Calculated properties

Compound & Symmetry & System & Theory & Remark & Result \\
\hline
Sc$_{2}$Mn$_{3}$Zn$_{2}$Cd$_{2}$ & #42 & - & r²SCAN & - & electronic density of states near the Fermi level (within about 0.4 eV) 0.625 states/eV per atom \\
Ca2PtPdSn4 & Amm2 & neutral Pt vacancy, 32-atom cell & MS-PBEl & - & electronic density of states near the Fermi level (within about 0.4 eV) 0.362 states/eV per atom \\
Ti$_{3}$Cu$_{4}$Al & #25 & - & r2SCAN+SOC & - & electronic density of states near the Fermi level (within about 0.4 eV) 0.627 states/eV per atom \\
Ca$_{2}$RuIr$_{3}$Si$_{4}$ & #115 & strontium at the calcium position (SrCa), 1 out of 8 & GGA-PBEsol & - & electronic density of states near the Fermi level (within about 0.4 eV) 0.459 states/eV per atom \\
CaPt$_{3}$Al$_{2}$ & #191 & neutral vacant platinum site (VPt), supercell of 36 atoms & HSE & - & electronic density of states near the Fermi level (within about 0.4 eV) 0.241 states/eV per atom \\
MgLaSn & #194 & silver at the magnesium position (AgMg), 1 out of 12 & GGA-PBEsol & - & electronic density of states near the Fermi level (within about 0.4 eV) 0.533 states/eV per atom \\
RuCu4Al5 & Cm & - & MGGAC & - & electronic density of states near the Fermi level (within about 0.4 eV) 0.307 states/eV per atom \\
Nb$_{5}$Cu$_{4}$Si$_{4}$ & #87 & gold at the copper position (AuCu), 12.5% Au substitution & HSE & - & electronic density of states near the Fermi level (within about 0.4 eV) 0.261 states/eV per atom \\
Y$_{2}$Co$_{12}$P$_{7}$ & #174 & selenium at the phosphorus position (SeP) (site 1 of 3), 1 out of 14 & r²SCAN & doubtful: the cells may differ in a second way, such as a distortion that only some of them made, so their differences needn't come from the stated change & electronic density of states near the Fermi level (within about 0.4 eV) 0.473 states/eV per atom; spin polarization around the Fermi energy 20.40 %; net magnetic moment of the simulation cell (spin only) 12.53 Bohr magnetons; maximum local spin moment 1.263 Bohr magnetons \\
RhAu$_{7}$ & #225 & gallium at the gold position (GaAu) (next to 12 Au), 1 out of 28 & HSE & - & electronic density of states near the Fermi level (within about 0.4 eV) 0.387 states/eV per atom \\
hexagonal Fe$_{3}$Sn & - & platinum at the tin position (PtSn), 1 out of 6 & AM05 & - & electronic density of states near the Fermi level (within about 0.4 eV) 0.823 states/eV per atom; spin polarization around the Fermi energy -29.82 %; maximum local spin moment 2.476 Bohr magnetons \\
YAg$_{5}$Al$_{7}$ & #5 & - & r²SCAN & - & electronic density of states near the Fermi level (within about 0.4 eV) 0.240 states/eV per atom \\
Mg$_{2}$La$_{8}$In & #12 & - & SOGGA & - & electronic density of states near the Fermi level (within about 0.4 eV) 1.196 states/eV per atom \\
Au$_{7}$Cu$_{2}$ & #189 & neutral interstitial boron (B$_\text{i}$), supercell of 27 atoms & r²SCAN & doubtful & electronic density of states near the Fermi level (within about 0.4 eV) 0.277 states/eV per atom \\
ZrNiCuAl & #216 & iron at the copper position (FeCu), 1 out of 8 & HISS & - & electronic density of states near the Fermi level (within about 0.4 eV) 0.247 states/eV per atom; spin polarization around the Fermi energy -15.17 % \\
Zr$_{3}$Ti$_{3}$CoSeS & #174 & - & GGA-PBEsol & - & electronic density of states near the Fermi level (within about 0.4 eV) 0.822 states/eV per atom; polycrystalline shear modulus in the Voigt-Reuss-Hill approximation 81.44 GPa; Hill Young's modulus E$_{H}$ 206.8 GPa; highest zone-center phonon frequency of the computed cell 301.5 cm⁻¹; E$_{mix}$ (ref. Zr$_{3}$Ti$_{3}$CoSe$_{2}$ and Zr$_{3}$Ti$_{3}$CoS$_{2}$, both P$\bar{6}$2m) -0.134 meV per atom; VRH Poisson's ratio 0.270 \\
RuSn$_{2}$ & #140 & gold at the tin position (AuSn), 1 out of 16 & HSE & - & electronic density of states near the Fermi level (within about 0.4 eV) 0.450 states/eV per atom \\
PdHgRh$_{2}$O$_{6}$ & #65 & chlorine at the oxygen position (ClO) (2-fold site), 1 out of 18 & DFT-LDA & - & electronic density of states near the Fermi level (within about 0.4 eV) 0.621 states/eV per atom \\
Mg$_{2}$AuSn & #123 & silver at the gold position (AgAu), 1 out of 8 & MS1 & - & electronic density of states near the Fermi level (within about 0.4 eV) 0.322 states/eV per atom \\
W$_{4}$Ni$_{11}$Pt & #121 & - & r²SCAN & - & electronic density of states near the Fermi level (within about 0.4 eV) 0.383 states/eV per atom \\
Ti$_{10}$Ga$_{6}$N & #162 & tin at the titanium position (SnTi) (site 1 of 3), 1 out of 20 & SG4 & - & electronic density of states near the Fermi level (within about 0.4 eV) 0.906 states/eV per atom \\
SnMoO$_{4}$ & #109 & tantalum at the molybdenum position (TaMo), 1 out of 4 & HSE & not the ground state & electronic density of states near the Fermi level (within about 0.4 eV) 0.031 states/eV per atom; spin polarization around the Fermi energy 97.68 %; net magnetic moment of the simulation cell (spin only) 7 Bohr magnetons; maximum local spin moment 1.791 Bohr magnetons \\
Au2Zn3Sn2 & P63/mmc & - & r2SCAN+SOC & - & electronic density of states near the Fermi level (within about 0.4 eV) 0.310 states/eV per atom \\
Hf$_{5}$Ti$_{2}$C$_{7}$ & #12 & silicon at the carbon position (SiC) (site 2 of 4), 1 out of 21 & GGA-PBEsol & - & electronic density of states near the Fermi level (within about 0.4 eV) 0.177 states/eV per atom \\
gamma-CuTi-type TiAg & - & tantalum at the titanium position (TaTi), 1 out of 16 & HSE12s & - & electronic density of states near the Fermi level (within about 0.4 eV) 0.395 states/eV per atom \\
Zr$_{5}$AlPb$_{2}$ & #140 & - & r²SCAN & - & electronic density of states near the Fermi level (within about 0.4 eV) 0.883 states/eV per atom \\
NiBiTe & Pmn21 & Al substituting for Ni, 1 in 8 & HSE12s & - & electronic density of states near the Fermi level (within about 0.4 eV) 0.374 states/eV per atom \\
ScS & #194 & indium at the scandium position (InSc), 1 out of 16 & SOGGA & - & electronic density of states near the Fermi level (within about 0.4 eV) 0.404 states/eV per atom \\
Pt$_{2}$Cu$_{3}$Zn$_{3}$ & #47 & neutral vacant zinc site (VZn) (site 1 of 3), supercell of 32 atoms & SOGGA11 & - & electronic density of states near the Fermi level (within about 0.4 eV) 0.273 states/eV per atom \\
Mg$_{2}$Rh$_{5}$CoB$_{2}$ & #127 & lithium at the magnesium position (LiMg), 1 out of 8 & HSE & - & electronic density of states near the Fermi level (within about 0.4 eV) 0.235 states/eV per atom; spin polarization around the Fermi energy 5.39 %; net magnetic moment of the simulation cell (spin only) 11.02 Bohr magnetons; maximum local spin moment 2.480 Bohr magnetons \\
Ca$_{8}$Y & #139 & neutral yttrium on the calcium site (YCa) (next to 10 Ca and 2 Y), supercell of 27 atoms & r²SCAN & - & electronic density of states near the Fermi level (within about 0.4 eV) 1.280 states/eV per atom \\
Hf$_{8}$C$_{5}$N$_{3}$ & #166 & neutral vacant carbon site (VC) (site 1 of 3), supercell of 32 atoms & GGA-PBEsol & - & electronic density of states near the Fermi level (within about 0.4 eV) 0.230 states/eV per atom \\